First-principles data

harmonic transition-state theory on optB88-vdW//rev-vdW-DF2 predicts that the reaction Ti(CH3)2Cp2* → Ti(CH2)(CH3)Cp2* + H* on Si-terminated C54-TiSi2(111) precovered with 5.5 I per nm² (1.82 nm² cell) (remark: the same calculation in rev-vdW-DF2 missed its lab check on clean surfaces' barriers; the surface itself rearranges; the layer rearranges into a higher form than its reference, and a lower one may exist; may be too fast, as any rise to the separated fragments isn't counted) has a log₁₀ of the forward rate constant k_f (s⁻¹) at 200 °C of -3.0, a log₁₀ of the forward rate constant k_f (s⁻¹) at 300 °C of -0.4 and a log₁₀ of the forward rate constant k_f (s⁻¹) at 400 °C of 1.4.
harmonic transition-state theory on RPBE//rev-vdW-DF2 gives the reaction CH3OH* → CH2OH* + H* on Ru(0001) precovered with 2.9 CH2CHCH2 per nm² (1.02 nm² cell) a log₁₀ of the forward rate constant k_f (s⁻¹) at 200 °C of -2.1, a log₁₀ of the forward rate constant k_f (s⁻¹) at 300 °C of 0.1, a log₁₀ of the forward rate constant k_f (s⁻¹) at 400 °C of 1.7 and a log10 of the backward rate constant in site⁻¹ s⁻¹ at 300 °C and unit coverages of 5.8.
harmonic transition-state theory on r2SCAN+rVV10//rev-vdW-DF2 gives Rh(c-CH2CH2CHCHCH2CHCHCH)* → Rh* + c-CH2CH2CHCHCH2CHCHCH* on Rh(100) (remark: the same calculation in rev-vdW-DF2 missed its lab check on barriers; DFT didn't follow the whole path) a log₁₀ of the forward rate constant k_f (s⁻¹) at 200 °C of 2.0, a log₁₀ of the forward rate constant k_f (s⁻¹) at 300 °C of 3.8, a log₁₀ of the forward rate constant k_f (s⁻¹) at 400 °C of 5.0 and a log10 of the backward rate constant in site⁻¹ s⁻¹ at 300 °C and unit coverages of 1.8.
harmonic transition-state theory on RPBE//rev-vdW-DF2 predicts that the Al(CH3)2I* → Al(CH3)2* + I* step on Al-terminated D0₂₃-ZrAl3(110) has a log₁₀ of the forward rate constant k_f (s⁻¹) at 200 °C of 12.0, a log₁₀ of the forward rate constant k_f (s⁻¹) at 300 °C of 12.1, a log₁₀ of the forward rate constant k_f (s⁻¹) at 400 °C of 12.2, a log10 of the backward rate constant in site⁻¹ s⁻¹ at 300 °C and unit coverages of 8.4 and a log₁₀ of the surface reaction probability per collision from the gas phase at 300 °C of -1.8.
harmonic transition-state theory on r2SCAN+rVV10//rev-vdW-DF2 predicts that the decomposition of chemisorbed or physisorbed SiH2I to surface-bound SiH2 and I on Co/Si-terminated CoSi2(110) (remark: the same calculation in rev-vdW-DF2 missed its lab check on barriers) has a log₁₀ of the forward rate constant k_f (s⁻¹) at 200 °C of 13.0, a log₁₀ of the forward rate constant k_f (s⁻¹) at 300 °C of 12.9, a log₁₀ of the forward rate constant k_f (s⁻¹) at 400 °C of 12.9 and a log10 of the backward rate constant in site⁻¹ s⁻¹ at 300 °C and unit coverages of 8.3.
harmonic transition-state theory on rev-vdW-DF2 predicts that the elementary step SiH2Br2* + * → SiH2Br* + Br* on Mo(321) (remark: this method missed its lab check on barriers; it probably has a faster way to split; the saddle is mainly another motion than the bond's breaking; further bonds break past the saddle) has a log₁₀ of the forward rate constant k_f (s⁻¹) at 200 °C of 12.6, a log₁₀ of the forward rate constant k_f (s⁻¹) at 300 °C of 12.6, a log₁₀ of the forward rate constant k_f (s⁻¹) at 400 °C of 12.6, a log10 of the backward rate constant in site⁻¹ s⁻¹ at 300 °C and unit coverages of -16.5 and a log₁₀ of the surface reaction probability per collision from the gas phase at 300 °C of 0.0.
harmonic transition-state theory on optB88-vdW//rev-vdW-DF2 predicts that the reaction Ir(CH2CHCH2)2* + O* → Ir(CH2CHCH2)(CH2CCH2)* + OH* on Ir(111) (remark: the same calculation in rev-vdW-DF2 missed its lab check on barriers) has a log10 k_fwd (s⁻¹ per site, unit coverages) at 200 °C of 1.3, a log10 k_fwd (s⁻¹ per site, unit coverages) at 300 °C of 3.3, a log10 k_fwd (s⁻¹ per site, unit coverages) at 400 °C of 4.8 and a log10 of the backward rate constant in site⁻¹ s⁻¹ at 300 °C and unit coverages of 3.3.
harmonic transition-state theory on r2SCAN+rVV10//rev-vdW-DF2 gives the dissociation of adsorbed Ta(NH2)I5 to adsorbed TaI5 and NH2 on N-terminated ε-TaN(10-11) (remark: the same calculation in rev-vdW-DF2 missed its lab check on barriers; the path may rise further; only an estimate, as no saddle converged; a reactant or product has no intact minimum) a log₁₀ of the forward rate constant k_f (s⁻¹) at 200 °C of 9.7, a log₁₀ of the forward rate constant k_f (s⁻¹) at 300 °C of 10.2 and a log₁₀ of the forward rate constant k_f (s⁻¹) at 400 °C of 10.5.
harmonic transition-state theory on r2SCAN+rVV10//rev-vdW-DF2 predicts that the reaction CuI* + Al* → AlI* + Cu* on Al-terminated θ-CuAl2(001) precovered with 15.7 Al per nm² (1.46 nm² cell) (remark: the same calculation in rev-vdW-DF2 missed its lab check on clean surfaces' barriers; the surface itself rearranges; it may split as it lands; the barrier may be too low, as DFT didn't follow the whole path; DFT didn't follow the whole path) has a log10 k_fwd (s⁻¹ per site, unit coverages) at 200 °C of 7.4, a log10 k_fwd (s⁻¹ per site, unit coverages) at 300 °C of 8.3 and a log10 k_fwd (s⁻¹ per site, unit coverages) at 400 °C of 8.9.
harmonic transition-state theory on RPBE//rev-vdW-DF2 gives the reaction SiHCl3* → SiCl3* + H* on Ni/Si-terminated NiSi(111) precovered with 1.9 dmap per nm² (1.54 nm² cell, dmap: 1-dimethylamino-2-propoxide) (remark: the layer has a lower arrangement that the search missed; the barrier may be too low, as DFT didn't follow the whole path; may be too fast, as any rise to the separated fragments isn't counted; the reactant is unbound in this method, so this means little) a log₁₀ of the forward rate constant k_f (s⁻¹) at 200 °C of 2.4, a log₁₀ of the forward rate constant k_f (s⁻¹) at 300 °C of 4.2 and a log₁₀ of the forward rate constant k_f (s⁻¹) at 400 °C of 5.5.
harmonic transition-state theory on RPBE//rev-vdW-DF2 gives CH3C(CH2)NH2(ads) → CH2C(CH2)NH2(ads) + H(ads) on Al/Cu-terminated η2-CuAl(001) in the b < c < a axis setting a log₁₀ of the forward rate constant k_f (s⁻¹) at 200 °C of 1.0, a log₁₀ of the forward rate constant k_f (s⁻¹) at 300 °C of 3.2, a log₁₀ of the forward rate constant k_f (s⁻¹) at 400 °C of 4.8, a log10 of the backward rate constant in site⁻¹ s⁻¹ at 300 °C and unit coverages of 3.4 and a log₁₀ of the surface reaction probability per collision from the gas phase at 300 °C of -7.2.
harmonic transition-state theory on r2SCAN+rVV10//rev-vdW-DF2 predicts that the reaction Al(EtCp)Cl* → AlCl* + (EtCp)* on Al/Ru-terminated RuAl(110) (remark: the same calculation in rev-vdW-DF2 missed its lab check on barriers; an adsorbate's ring lies on the surface, and has nearly left its metal; the slab's lower magnetic state isn't used) has a log₁₀ of the forward rate constant k_f (s⁻¹) at 200 °C of 11.7, a log₁₀ of the forward rate constant k_f (s⁻¹) at 300 °C of 11.9 and a log₁₀ of the forward rate constant k_f (s⁻¹) at 400 °C of 12.0.
harmonic transition-state theory on rev-vdW-DF2 gives the reaction SiH2F2* → SiHF2* + H* on Si-terminated ZrSi2(021) (axes c < a < b) (remark: this method missed its lab check on barriers; DFT didn't follow the whole path) a log₁₀ of the forward rate constant k_f (s⁻¹) at 200 °C of 9.8, a log₁₀ of the forward rate constant k_f (s⁻¹) at 300 °C of 10.1, a log₁₀ of the forward rate constant k_f (s⁻¹) at 400 °C of 10.4, a log10 of the backward rate constant in site⁻¹ s⁻¹ at 300 °C and unit coverages of 0.9 and a log₁₀ of the surface reaction probability per collision from the gas phase at 300 °C of -3.1.
harmonic transition-state theory on r2SCAN+rVV10//rev-vdW-DF2 predicts that the elementary step SiH2I2* → SiHI2* + H* on the Si termination of NiSi2(111) at 15.6 nm⁻² Ni precoverage (1.15 nm² cell) (remark: the same calculation in rev-vdW-DF2 missed its lab check on clean surfaces' barriers; an adsorbed state may be short-lived; it may split as it lands) has a log₁₀ of the forward rate constant k_f (s⁻¹) at 200 °C of 12.2, a log₁₀ of the forward rate constant k_f (s⁻¹) at 300 °C of 12.4 and a log₁₀ of the forward rate constant k_f (s⁻¹) at 400 °C of 12.5.
harmonic transition-state theory on rev-vdW-DF2 gives the reaction CH3CH(CH3)NCHCH3* → CH3CH(CH3)NCCH3* + H* on Al-terminated Ni2Al3(10-11) (remark: this method missed its lab check on barriers) a log₁₀ of the forward rate constant k_f (s⁻¹) at 200 °C of 9.2, a log₁₀ of the forward rate constant k_f (s⁻¹) at 300 °C of 10.0, a log₁₀ of the forward rate constant k_f (s⁻¹) at 400 °C of 10.5, a log10 of the backward rate constant in site⁻¹ s⁻¹ at 300 °C and unit coverages of 9.4 and a log₁₀ of the surface reaction probability per collision from the gas phase at 300 °C of 0.0.
harmonic transition-state theory on optB88-vdW//rev-vdW-DF2 predicts that the reaction Hf(NH3)Br* → Hf(NH3)* + Br* on Hf/N-terminated HfN(100) (remark: the same calculation in rev-vdW-DF2 missed its lab check on barriers) has a log₁₀ of the forward rate constant k_f (s⁻¹) at 200 °C of 7.1, a log₁₀ of the forward rate constant k_f (s⁻¹) at 300 °C of 8.0 and a log₁₀ of the forward rate constant k_f (s⁻¹) at 400 °C of 8.6.
harmonic transition-state theory on rev-vdW-DF2 predicts that C–SiCl bond scission in cyclo[CH(SiCl)CHCHCHCH]* giving (Cp)* + SiCl* on Mo/Si-terminated tetragonal MoSi2(110) (remark: this method missed its lab check on barriers) has a log₁₀ of the forward rate constant k_f (s⁻¹) at 200 °C of 4.6, a log₁₀ of the forward rate constant k_f (s⁻¹) at 300 °C of 6.2, a log₁₀ of the forward rate constant k_f (s⁻¹) at 400 °C of 7.3 and a log10 of the backward rate constant in site⁻¹ s⁻¹ at 300 °C and unit coverages of 8.1.
harmonic transition-state theory on RPBE//rev-vdW-DF2 predicts that Al(CH3)2Cl* ⟶ Al(CH3)Cl* + CH3* on Al/Sc-terminated Al3Sc(111) with a prior CH3 areal density of 8.6 per nm² (1.16 nm² cell) (remark: may be too fast, as any rise to the separated fragments isn't counted; the reactant is unbound in this method, so this means little) has a log₁₀ of the forward rate constant k_f (s⁻¹) at 200 °C of -19.9, a log₁₀ of the forward rate constant k_f (s⁻¹) at 300 °C of -14.5 and a log₁₀ of the forward rate constant k_f (s⁻¹) at 400 °C of -10.7.
harmonic transition-state theory on RPBE//rev-vdW-DF2 predicts that the elementary step AlH(CH3)2* → Al(CH3)2* + H* on the Al termination of Al3Ti(110) at 15.0 nm⁻² F precoverage (1.4 nm² cell) (remark: the surface itself rearranges; an adsorbed state may be short-lived; the layer has a lower arrangement that the search missed; the saddle has no imaginary mode on a rigid slab; may include a further rebuilding of the surface) has a log₁₀ of the forward rate constant k_f (s⁻¹) at 200 °C of 10.9, a log₁₀ of the forward rate constant k_f (s⁻¹) at 300 °C of 11.2 and a log₁₀ of the forward rate constant k_f (s⁻¹) at 400 °C of 11.4.
harmonic transition-state theory on optB88-vdW//rev-vdW-DF2 predicts that the surface reaction PtF2* + H* ⟶ PtF* + HF* on the Pt(111) slab (remark: the same calculation in rev-vdW-DF2 missed its lab check on barriers; the path may rise further; only an estimate, as no saddle converged) has a log10 k_fwd (s⁻¹ per site, unit coverages) at 200 °C of 11.2, a log10 k_fwd (s⁻¹ per site, unit coverages) at 300 °C of 11.6, a log10 k_fwd (s⁻¹ per site, unit coverages) at 400 °C of 11.8 and a log10 of the backward rate constant in site⁻¹ s⁻¹ at 300 °C and unit coverages of 4.9.
harmonic transition-state theory on RPBE//rev-vdW-DF2 predicts that the elementary step SiHCl3* → SiHCl2* + Cl* on the Si termination of Mo3Si(110) at 7.4 nm⁻² Br precoverage (1.35 nm² cell) (remark: the barrier may be too high, as the path starts above the reactants' lowest state; the layer rearranges into a higher form than its reference, and a lower one may exist; a lower path may have been missed; the reactant is unbound in this method, so this means little) has a log₁₀ of the forward rate constant k_f (s⁻¹) at 200 °C of -25.0, a log₁₀ of the forward rate constant k_f (s⁻¹) at 300 °C of -18.7 and a log₁₀ of the forward rate constant k_f (s⁻¹) at 400 °C of -14.2.
harmonic transition-state theory on optB88-vdW//rev-vdW-DF2 gives the reaction SiHCl3* → SiCl3* + H* on Ni-terminated δ-Ni2Si(100) (axes b < a < c) precovered with 22.9 Ni per nm² (1.05 nm² cell) (remark: the same calculation in rev-vdW-DF2 missed its lab check on clean surfaces' barriers; an adsorbed state may be short-lived; it may split as it lands; the saddle is mainly another motion than the bond's breaking; may be too fast, as any rise to the separated fragments isn't counted) a log₁₀ of the forward rate constant k_f (s⁻¹) at 200 °C of 12.3, a log₁₀ of the forward rate constant k_f (s⁻¹) at 300 °C of 12.3 and a log₁₀ of the forward rate constant k_f (s⁻¹) at 400 °C of 12.3.
harmonic transition-state theory on optB88-vdW//rev-vdW-DF2 gives the reaction Ni(tmeda)(CH3)Cl* + H* → Ni(tmeda)Cl* + CH4* on Al-terminated NiAl(100) (tmeda: tetramethylethylenediamine) (remark: the same calculation in rev-vdW-DF2 missed its lab check on barriers; a bond is so stretched that an adsorbate may be little more than its pieces) a log10 k_fwd (s⁻¹ per site, unit coverages) at 200 °C of -1.5, a log10 k_fwd (s⁻¹ per site, unit coverages) at 300 °C of 0.8 and a log10 k_fwd (s⁻¹ per site, unit coverages) at 400 °C of 2.3.
harmonic transition-state theory on rev-vdW-DF2 gives CH3CH2CH2C* → CH3CH2CHC* + H* on Si-terminated HfSi(210) (b < c < a) (remark: this method missed its lab check on barriers) a log₁₀ of the forward rate constant k_f (s⁻¹) at 200 °C of 8.4, a log₁₀ of the forward rate constant k_f (s⁻¹) at 300 °C of 9.2, a log₁₀ of the forward rate constant k_f (s⁻¹) at 400 °C of 9.8 and a log10 of the backward rate constant in site⁻¹ s⁻¹ at 300 °C and unit coverages of 9.5.